Simulation summary

DFT (LDA) gives wurtzite GaN with compensating vacancies on 4.17% of the cation sites and compensating vacancies on 4.17% of the N sites (stress-free, Ga46N46 cell) (remark: not checked against measurements) a c-axis longitudinal speed of sound under open-circuit conditions of 7.50 km/s. DFT (LDA) predicts that wurtzite Al0.67Sc0.33N with B on 8.33% of the cation sites ((0001) film at -3% biaxial strain, one quasi-random Al28Sc16B4N48 cell) (remark: not checked against measurements) has a c-axis longitudinal speed of sound under open-circuit conditions of 8.35 km/s. r2SCAN+rVV10 gives wurtzite Zn0.67Mg0.33O with Al on 12.5% of the cation sites and compensating vacancies on 6.25% of the cation sites (stress-free, one quasi-random Zn23Mg16Al6O48 cell) (remark: not checked against measurements) a c-axis longitudinal speed of sound under open-circuit conditions of 6.67 km/s. DFT-PBEsol predicts that ZnO (wurtzite), Mg content 33.3% of cation sites ((0001) film at -3% biaxial strain, one quasi-random Zn32Mg16O48 cell) (remark: not checked against measurements) has a c-axis longitudinal speed of sound under open-circuit conditions of 7.38 km/s. DFT (LDA) predicts that wurtzite AlN with Ca on 16.7% of the cation sites and Ti on 16.7% of the cation sites ((0001) film at 0% biaxial strain, one quasi-random Al32Ca8Ti8N48 cell) (remark: not checked against measurements) has a c-axis longitudinal speed of sound under open-circuit conditions of 8.68 km/s. DFT-HSE06 predicts that wurtzite-phase GaN in which arsenic occupies 8.33% of the anion positions (stress-free, Ga48N44As4 cell) (remark: not checked against measurements) has a c-axis longitudinal speed of sound under open-circuit conditions of 7.80 km/s. DFT-PBEsol predicts that wurtzite ZnO with Ge on 4.17% of the cation sites and compensating vacancies on 4.17% of the cation sites (stress-free, one quasi-random Zn44Ge2O48 cell) (remark: not checked against measurements; the gap is narrow, which makes responses unsure) has a c-axis longitudinal speed of sound under open-circuit conditions of 6.02 km/s. DFT-HSE06 predicts that wurtzite-structure GaN containing 4.17 at.% zinc and 4.17 at.% titanium relative to total cations (stress-free, one quasi-random Ga44Zn2Ti2N48 cell) (remark: not checked against measurements) has a c-axis longitudinal speed of sound under open-circuit conditions of 8.04 km/s. DFT-r2SCAN gives AlN (wurtzite), Dy content 8.33% of cation sites (stress-free, one quasi-random Al44Dy4N48 cell) a c-axis longitudinal speed of sound under open-circuit conditions of 9.53 km/s. r2SCAN+rVV10 predicts that wurtzite AlN in which Zn replaces 2.08% of the cations and O replaces 2.08% of the anions (stress-free, one quasi-random Al47ZnN47O cell) has a c-axis longitudinal speed of sound under open-circuit conditions of 11.06 km/s. DFT-PBEsol gives wurtzite AlN with Sc on 41.7% of the cation sites ((0001) film at -1% biaxial strain, one quasi-random Al28Sc20N48 cell) (remark: not checked against measurements) a c-axis longitudinal speed of sound under open-circuit conditions of 8.11 km/s. DFT (LDA) gives wurtzite-structure GaN containing 16.7 at.% magnesium and 16.7 at.% hafnium relative to total cations (stress-free, one quasi-random Ga32Mg8Hf8N48 cell) (remark: not checked against measurements) a c-axis longitudinal speed of sound under open-circuit conditions of 6.48 km/s. DFT-PBEsol gives AlN (wurtzite), B content 16.7% of cation sites ((0001) film at 0% biaxial strain, one quasi-random Al40B8N48 cell) (remark: not checked against measurements) a c-axis longitudinal speed of sound under open-circuit conditions of 11.00 km/s. DFT-HSE06 predicts that wurtzite GaN in which Be replaces 4.17% of the cations and O replaces 4.17% of the anions (stress-free, one quasi-random Ga46Be2N46O2 cell) (remark: not checked against measurements) has a c-axis longitudinal speed of sound under open-circuit conditions of 8.20 km/s. r2SCAN+rVV10 predicts that wurtzite AlN with B on 20.8% of the cation sites (stress-free, one quasi-random Al38B10N48 cell) has a c-axis longitudinal speed of sound under open-circuit conditions of 11.21 km/s. DFT-PBEsol predicts that wurtzite AlN with Ca on 8.33% of the cation sites and Ti on 8.33% of the cation sites ((0001) film at -2% biaxial strain, one quasi-random Al40Ca4Ti4N48 cell) (remark: not checked against measurements) has a c-axis longitudinal speed of sound under open-circuit conditions of 10.00 km/s.